Calculations on a regular Si-N bond near the interface of nitrided SiO2 on the polar faces of 4H-SiC (0.3 Å into the amorphous SiO2 from interface 1, the Si face, (0001), of 4H-SiC against nitrided SiO2, total charge 0, reaction: Si-N + NH3 → Si-NH2 + H-N) with r2SCAN + transition-state theory with a kT/h prefactor (remark: one path at one site in one model; more than one step, with one saddle converged; not checked against measurements) yield a base-10 logarithm of the zero-point-corrected forward rate in s⁻¹ at 125 °C of -25.0, a base-10 logarithm of the zero-point-corrected forward rate in s⁻¹ at 400 °C of -9.3, a decadic logarithm of the ZPVE-corrected rate constant of the reverse reaction in s⁻¹ at 125 °C of 2.3 and a decadic logarithm of the ZPVE-corrected rate constant of the reverse reaction in s⁻¹ at 400 °C of 6.9.